{"compound": "InGaZnO4 (amorphous)", "system": "In atom (bonded to 5 O and 1 H; to 6 O without the defect; 2.37 Å from the defect) at an O vacancy holding one H (charge +1; as H on metal; the missing O was bonded to 3 In and 1 Ga; nearest metals Ga at 1.9 Å, In at 2.2 Å, In at 2.4 Å, In at 2.6 Å and Ga at 3.6 Å)", "method": "DFT-r2SCAN", "remark": "such values missed their lab check, which had only other elements; a learned potential made the glass", "¹¹⁵In quadrupole coupling C_Q (eQV_zz/h) [MHz]": 289, "EFG asymmetry parameter η": 0.35}
{"compound": "amorphous indium gallium zinc oxide with an atomic ratio of In:Ga:Zn = 2:2:1", "system": "In atom (bonded to 6 O; 2.90 Å from the defect) at interstitial H (charge +1; as a hydroxyl; nearest metals Ga at 2.5 Å, In at 2.7 Å, Ga at 2.8 Å, Zn at 2.8 Å and In at 2.9 Å)", "method": "DFT-r2SCAN", "remark": "such values missed their lab check, which had only other elements; a learned potential made the glass", "¹¹⁵In quadrupole coupling C_Q (eQV_zz/h) [MHz]": 93, "EFG asymmetry parameter η": 0.56}
{"compound": "amorphous indium gallium zinc oxide with an atomic ratio of In:Ga:Zn = 2:1:1", "system": "In atom (bonded to 6 O at 2.12 to 2.41 Å), non-defective cell, melt-quench realization 4", "method": "DFT-r2SCAN", "remark": "such values missed their lab check, which had only other elements; a learned potential made the glass; the sign means little, as η is near 1", "¹¹⁵In quadrupole coupling C_Q (eQV_zz/h) [MHz]": 133, "EFG asymmetry parameter η": 0.95}
{"compound": "amorphous indium gallium zinc oxide with an atomic ratio of In:Ga:Zn = 4:2:3", "system": "In atom (bonded to 6 O at 2.18 to 2.27 Å), non-defective cell, melt-quench realization 6", "method": "DFT-r2SCAN", "remark": "such values missed their lab check, which had only other elements; a learned potential made the glass", "¹¹⁵In quadrupole coupling C_Q (eQV_zz/h) [MHz]": 114, "EFG asymmetry parameter η": 0.41}
{"compound": "amorphous indium gallium oxide with an atomic In:Ga ratio of 3:1", "system": "In atom (with a share of the trapped electrons; neighbours O at 2.05, 2.19, 2.28 and 2.57 Å; nearest metal Ga at 2.56 Å; 3.24 Å from the defect) at interstitial H (charge -1; as a hydroxyl; nearest metals In at 2.7 Å, In at 2.7 Å, In at 2.7 Å, Ga at 2.8 Å and In at 3.2 Å)", "method": "DFT-r2SCAN", "remark": "such values missed their lab check, which had only other elements; a learned potential made the glass; metals trap two of the electrons, and in HSE06 such forms are almost never as stable as charge +1; includes a lasting rearrangement of the glass", "¹¹⁵In quadrupole coupling C_Q (eQV_zz/h) [MHz]": -518, "EFG asymmetry parameter η": 0.22}
{"compound": "amorphous In-Zn oxide (In:Zn = 2:1)", "system": "In atom (bonded to 6 O; 2.73 Å from the defect) at interstitial H (charge +1; as a hydroxyl; nearest metals Zn at 2.4 Å, Zn at 2.5 Å, In at 2.6 Å, In at 2.7 Å and In at 2.9 Å)", "method": "DFT-r2SCAN", "remark": "such values missed their lab check, which had only other elements; a learned potential made the glass", "¹¹⁵In quadrupole coupling C_Q (eQV_zz/h) [MHz]": -137, "EFG asymmetry parameter η": 0.36}
{"compound": "amorphous indium gallium zinc oxide with an atomic ratio of In:Ga:Zn = 3:1:1", "system": "In atom (bonded to 6 O at 2.07 to 2.51 Å), non-defective cell, melt-quench realization 1", "method": "HSE06 on r²SCAN geometries", "remark": "such values missed their lab check, which had only other elements; a learned potential made the glass", "¹¹⁵In quadrupole coupling C_Q (eQV_zz/h) [MHz]": -321}
{"compound": "amorphous indium gallium oxide with an atomic In:Ga ratio of 2:1", "system": "In atom (bonded to 5 O at 2.11 to 2.24 Å), non-defective cell, melt-quench realization 2", "method": "r²SCAN with semicore states", "remark": "such values missed their lab check, which had only other elements; a learned potential made the glass; the sign means little, as η is near 1", "¹¹⁵In quadrupole coupling C_Q (eQV_zz/h) [MHz]": -207}
{"compound": "amorphous indium gallium zinc oxide with an atomic ratio of In:Ga:Zn = 3:1:2", "system": "In atom (neighbours O at 2.04, 2.05, 2.10, 2.21 and 2.30 Å; nearest metal In at 3.06 Å; 2.0 Å from the defect) at an O vacancy (charge +2; the missing O was bonded to 4 In; nearest metals In at 2.0 Å, In at 2.3 Å, In at 2.4 Å, In at 2.4 Å and Ga at 3.3 Å)", "method": "DFT-r2SCAN", "remark": "such values missed their lab check, which had only other elements; a learned potential made the glass; includes a lasting rearrangement of the glass", "¹¹⁵In quadrupole coupling C_Q (eQV_zz/h) [MHz]": -200, "EFG asymmetry parameter η": 0.17}
{"compound": "amorphous In-Zn oxide (In:Zn = 1:2)", "system": "In atom (bonded to 5 O; 3.31 Å from the defect) at interstitial H (charge +1; as a hydroxyl; nearest metals Zn at 2.5 Å, Zn at 2.5 Å, In at 2.7 Å, In at 2.9 Å and Zn at 3.1 Å)", "method": "DFT-r2SCAN", "remark": "such values missed their lab check, which had only other elements; a learned potential made the glass; includes a lasting rearrangement of the glass", "¹¹⁵In quadrupole coupling C_Q (eQV_zz/h) [MHz]": -200, "EFG asymmetry parameter η": 0.50}
{"compound": "amorphous indium gallium oxide with an atomic In:Ga ratio of 1:1", "system": "In atom (bonded to 5 O; 2.97 Å from the defect) at interstitial H (charge -1; as H on metal; nearest metals In at 1.8 Å, Ga at 2.3 Å, Ga at 2.9 Å, In at 3.0 Å and Ga at 3.2 Å)", "method": "DFT-r2SCAN", "remark": "such values missed their lab check, which had only other elements; a learned potential made the glass; usually not the lowest form at this charge", "¹¹⁵In quadrupole coupling C_Q (eQV_zz/h) [MHz]": -218, "EFG asymmetry parameter η": 0.55}
{"compound": "amorphous In-Ga-Zn oxide (In:Ga:Zn = 1:3:2)", "system": "In atom (bonded to 5 O; 2.56 Å from the defect) at an O vacancy holding one H (charge +1; as H on metal; the missing O was bonded to 2 In, 1 Ga and 1 Zn; nearest metals Ga at 1.7 Å, In at 2.1 Å, In at 2.6 Å, Zn at 2.6 Å and Ga at 3.7 Å)", "method": "HSE06 on r²SCAN geometries", "remark": "such values missed their lab check, which had only other elements; a learned potential made the glass", "¹¹⁵In quadrupole coupling C_Q (eQV_zz/h) [MHz]": 454}
{"compound": "amorphous indium gallium zinc oxide with an atomic ratio of In:Ga:Zn = 2:1:2", "system": "In atom (with a share of the trapped electrons; neighbours O at 2.12, 2.13, 2.16 and 2.26 Å; nearest metal Zn at 3.07 Å; 1.88 Å from the defect) at an O vacancy (charge 0; the missing O was bonded to 3 In; nearest metals In at 1.8 Å, In at 1.9 Å, In at 2.5 Å, In at 3.2 Å and Zn at 3.5 Å)", "method": "DFT-r2SCAN", "remark": "such values missed their lab check, which had only other elements; a learned potential made the glass", "¹¹⁵In quadrupole coupling C_Q (eQV_zz/h) [MHz]": -67, "EFG asymmetry parameter η": 0.47}
{"compound": "amorphous indium gallium zinc oxide with an atomic ratio of In:Ga:Zn = 5:1:3", "system": "In atom (bonded to 5 O; 3.99 Å from the defect) at an O vacancy holding two H (charge 0; as two H on metals; the missing O was bonded to 3 In and 1 Ga; nearest metals Ga at 1.9 Å, In at 2.3 Å, In at 2.3 Å, In at 2.4 Å and In at 3.5 Å)", "method": "HSE06 on r²SCAN geometries", "remark": "such values missed their lab check, which had only other elements; a learned potential made the glass", "¹¹⁵In quadrupole coupling C_Q (eQV_zz/h) [MHz]": -185}
{"compound": "amorphous In-Ga-Zn oxide (In:Ga:Zn = 3:2:1)", "system": "In atom (bonded to 6 O at 2.13 to 2.26 Å), defect-free, quenched sample 2", "method": "HSE06 on r²SCAN geometries", "remark": "such values missed their lab check, which had only other elements; a learned potential made the glass", "¹¹⁵In quadrupole coupling C_Q (eQV_zz/h) [MHz]": -70}
{"compound": "amorphous indium zinc oxide with an atomic In:Zn ratio of 1:1", "system": "In atom (bonded to 5 O; 3.98 Å from the defect) at interstitial H (charge +1; as a hydroxyl; nearest metals Zn at 2.2 Å, Zn at 2.3 Å, In at 2.4 Å, Zn at 2.8 Å and In at 2.9 Å)", "method": "LAK on r²SCAN geometries", "remark": "such values missed their lab check, which had only other elements; a learned potential made the glass", "¹¹⁵In quadrupole coupling C_Q (eQV_zz/h) [MHz]": -297}
{"compound": "amorphous In-Ga-Zn oxide (In:Ga:Zn = 10:1:1)", "system": "In atom (bonded to 6 O; 2.64 Å from the defect) at interstitial H (charge +1; as a hydroxyl; nearest metals In at 2.6 Å, In at 2.6 Å, Ga at 2.7 Å, In at 3.1 Å and Zn at 3.2 Å)", "method": "DFT-r2SCAN", "remark": "such values missed their lab check, which had only other elements; a learned potential made the glass; the sign means little, as η is near 1", "¹¹⁵In quadrupole coupling C_Q (eQV_zz/h) [MHz]": 110, "EFG asymmetry parameter η": 0.95}
{"compound": "amorphous In2O3", "system": "In atom (bonded to 5 O at 2.08 to 2.35 Å), defect-free, quenched sample 3", "method": "LAK on r²SCAN geometries", "remark": "such values missed their lab check, which had only other elements; a learned potential made the glass", "¹¹⁵In quadrupole coupling C_Q (eQV_zz/h) [MHz]": -203}
{"compound": "amorphous In-Ga-Zn oxide (In:Ga:Zn = 5:1:6)", "system": "In atom (bonded to 6 O; 3.79 Å from the defect) at an O vacancy holding two H (charge +2; as one H on metal and a hydroxyl; the missing O was bonded to 1 In, 1 Ga and 1 Zn; nearest metals Zn at 1.7 Å, Ga at 2.0 Å, In at 2.8 Å, Zn at 3.3 Å and Zn at 3.3 Å)", "method": "LAK on r²SCAN geometries", "remark": "such values missed their lab check, which had only other elements; a learned potential made the glass", "¹¹⁵In quadrupole coupling C_Q (eQV_zz/h) [MHz]": -131}
{"compound": "amorphous In-Ga-Zn oxide (In:Ga:Zn = 1:1:2)", "system": "In atom (with a share of the trapped electrons; neighbours O at 2.14, 2.14 and 2.29 Å; nearest metal Zn at 2.63 Å; 3.89 Å from the defect) at interstitial H (charge -1; as a hydroxyl; nearest metals Zn at 2.3 Å, Zn at 2.4 Å, In at 2.5 Å, Zn at 2.8 Å and Zn at 3.1 Å)", "method": "DFT-r2SCAN", "remark": "such values missed their lab check, which had only other elements; a learned potential made the glass; metals trap two of the electrons, and in HSE06 such forms are almost never as stable as charge +1", "¹¹⁵In quadrupole coupling C_Q (eQV_zz/h) [MHz]": -282, "EFG asymmetry parameter η": 0.79}
{"compound": "amorphous indium gallium zinc oxide with an atomic ratio of In:Ga:Zn = 1:4:1", "system": "In atom (bonded to 5 O at 2.03 to 2.52 Å), non-defective cell, melt-quench realization 1", "method": "LAK on r²SCAN geometries", "remark": "such values missed their lab check, which had only other elements; a learned potential made the glass", "¹¹⁵In quadrupole coupling C_Q (eQV_zz/h) [MHz]": -242}
{"compound": "amorphous indium gallium zinc oxide with an atomic ratio of In:Ga:Zn = 4:1:1", "system": "In atom (bonded to 6 O; 4.00 Å from the defect) at interstitial H (charge -1; as H on metal; nearest metals Zn at 1.6 Å, In at 1.8 Å, In at 3.0 Å, Ga at 3.2 Å and In at 3.2 Å)", "method": "DFT-r2SCAN", "remark": "such values missed their lab check, which had only other elements; a learned potential made the glass; usually not the lowest form at this charge", "¹¹⁵In quadrupole coupling C_Q (eQV_zz/h) [MHz]": -101, "EFG asymmetry parameter η": 0.86}
{"compound": "amorphous indium zinc oxide with an atomic In:Zn ratio of 1:3", "system": "In atom (neighbours O at 2.07, 2.22, 2.27, 2.27 and 2.37 Å; H at 1.73 Å; nearest metal Zn at 2.90 Å; 1.73 Å from the defect) at an O vacancy holding one H (charge -1; as H on metal; the missing O was bonded to 3 In and 1 Zn; nearest metals In at 1.7 Å, Zn at 2.0 Å, Zn at 2.2 Å, Zn at 2.7 Å and Zn at 3.0 Å)", "method": "HSE06 on r²SCAN geometries", "remark": "such values missed their lab check, which had only other elements; a learned potential made the glass; it may ionize in a larger cell; metals trap two of the electrons, and in HSE06 such forms are almost never as stable as charge +1", "¹¹⁵In quadrupole coupling C_Q (eQV_zz/h) [MHz]": -441, "EFG asymmetry parameter η": 0.07}